Calculated properties

[r2SCAN with semicore states] amorphous In2O3, O atom (bonded to 4 In at 2.14 to 2.41 Å), defect-free, quenched sample 6 (remark: such values missed their lab check; a learned potential made the glass): nuclear quadrupole coupling constant C_Q of ¹⁷O = -3.86 MHz